[DD-r²SCANH] Ga7InSe6S2 in P3m1, trigonal, 0.5 GPa: theoretical direct gap Eg,dir = 2.103 eV
[mBEEF] Ga2ZnMgSr in I-4m2, tetragonal: theoretical VBM–CBM gap = 0.00 eV